{"compound": "C₂H₂ on an amorphous SiO₂ film surface with [OH] = 4.1 nm⁻²", "system": "molecular adsorption, coverage 0.69 nm⁻²", "method": "r2SCAN+rVV10", "remark": "this method missed its lab check; one small patch, and a learned potential made the glass; the surface is metastable, as it has a lower form; at best metastable, as a reacted form is lower in r2SCAN+rVV10", "adsorbate binding energy Eb (more negative = stronger binding) [eV]": -0.47}
{"compound": "gas-phase dissociative ionization e⁻ + dmap → (CH3)2NCH2C(O)CH3⁺ + H + 2 e⁻", "system": "parent molecule: 1-dimethylamino-2-propoxyl radical", "method": "ωB97M-V//ωB97X-D3(BJ)", "remark": "not checked against measurements", "thermodynamic energy threshold E_thr at 0 K [eV]": 8.24}
{"compound": "the gas-phase ligand exchange WOF4 + Zn(C2H5)2 → WO(C2H5)F3 + Zn(C2H5)F", "method": "transition-state theory with Eckart tunneling on PBE0-D3(BJ)//ωB97X-D3(BJ) (ωB97X-V for some structures)", "remark": "not checked against measurements", "log10(k∞/cm³ molecule⁻¹ s⁻¹) at 100 °C": -18.8, "log10(k∞/cm³ molecule⁻¹ s⁻¹) at 200 °C": -18.1, "log10(k∞/cm³ molecule⁻¹ s⁻¹) at 300 °C": -17.6, "log10(k∞/cm³ molecule⁻¹ s⁻¹) at 400 °C": -17.3}
{"compound": "the aqueous cleavage of the Si-O bond of Si(OH)3-OSiH3 (a cluster model of SiO2) by HF with H3PO4", "system": "3 further explicit waters, etchant at 1 mol/L, its parts already together, associative path", "method": "ωB97M-V/C-PCM//B3LYP-D4", "remark": "this method missed its lab check; the change with temperature is unreliable", "log10(k_Eyring/s⁻¹) per bond at 80 °C with 1 mol/L pre-associated etchant": 2.4, "log10(k_Eyring/s⁻¹) per bond at 160 °C with 1 mol/L pre-associated etchant": 2.2}
{"compound": "C49-TiSi₂", "system": "grain-boundary-free, perfectly rough surfaces (p = 0), orientationally averaged", "method": "r2SCAN + a Boltzmann size-effect model", "remark": "not checked against measurements; its bulk resistivity comes from a calculation that missed its lab check", "ρ(295 K) of a square wire, w = h = 5 nm [uOhm cm]": 77.1, "ρ(295 K) of a square wire, w = h = 10 nm [uOhm cm]": 49.1, "ρ(295 K) of a square wire, w = h = 20 nm [uOhm cm]": 34.8, "ρ(295 K) of a square wire, w = h = 50 nm [uOhm cm]": 26.3}
{"compound": "stack of α-In2Se3 (fourfold side up), α-In2Se3 (fourfold side down) and α-In2Se3 (fourfold side down) (bottom to top) in AcBbA BcCaB CaAbC stacking", "system": "stacking listed bottom to top, anions in uppercase", "method": "LDA", "remark": "not checked against measurements; rough, as the gap is nearly or fully closed; a negative gap means that bands overlap", "computed band-gap energy [eV]": -0.08}
{"compound": "the reaction SiH3* → SiH2* + H* on W(110)", "method": "optB88-vdW//rev-vdW-DF2", "remark": "not checked against measurements", "reaction energy with each species adsorbed separately [eV]": -0.35}
{"compound": "bare NiSi(010), in the setting Pnma, whose b is the shortest axis versus amorphous SiO2 with 4.1 OH per nm²", "system": "initial uptake of HfCl4 after the inhibitor aniline (100 Pa; a layer with a one-molecule gap in each cell wherever it stays), partial pressure of the precursor: 10 Pa", "method": "transition-state theory on optB88-vdW//r2SCAN+rVV10 (no better than guessing on published processes)", "remark": "r2SCAN+rVV10 missed its lab check on sticking probabilities; first steps on ideal surfaces, not a film's selectivity; one patch of a glass that a learned potential made; the limits are for a further step that takes 1 s or no time; the slab has a lower form; this approach missed its lab check on selectivity; uptake on NiSi(010) may be too low", "lower bound on log₁₀(r_NiSi(010)/r_SiO₂) at 150 °C": -6.0, "lower bound on log₁₀(r_NiSi(010)/r_SiO₂) at 250 °C": -8.2, "lower bound on log₁₀(r_NiSi(010)/r_SiO₂) at 350 °C": -9.5, "upper limit of log10 of the uptake rate on NiSi(010) over that on SiO₂ at 150 °C": 0.0, "upper limit of log10 of the uptake rate on NiSi(010) over that on SiO₂ at 250 °C": 0.0, "upper limit of log10 of the uptake rate on NiSi(010) over that on SiO₂ at 350 °C": 0.1}
{"compound": "gaseous ZnCl2(C2H4)⁻", "system": "doublet, anion of: dichloro(ethylene)zinc", "method": "ωB97X-D3(BJ)", "zero-point energy EZP [eV]": 1.417}
{"compound": "ZnNi₂La₂", "space_group": "Immm, no. 71", "system": "relaxed using the r2SCAN functional, a the shortest axis and c the longest", "method": "HSE06", "mean Fermi velocity vF [×10⁵ m/s]": 4.98}
{"compound": "Rh", "space_group": "Fm-3m", "system": "Sb on Rh's site at the intrinsic stacking fault on (111)", "method": "r2SCAN", "antimony Bader net charge at the nearest site to the fault plane [e]": 0.72, "nearest-neighbor distance of Sb on the site nearest the fault plane [Å]": 2.723, "Bader charge of Sb far from the fault [e]": 0.72, "distance between Sb and its closest neighboring atom, far from the fault [Å]": 2.72, "relaxation volume far from the fault [Å³]": 5.5}
{"compound": "dissociation step cyclo[CH₂CHCHCHCHCH]_ads → C₆H₆_ads + H_ads on the Ru(10-15) slab", "method": "optB88-vdW//rev-vdW-DF2", "remark": "the same calculation in rev-vdW-DF2 missed its lab check", "activation barrier relative to the adsorbed reactant [eV]": 0.42}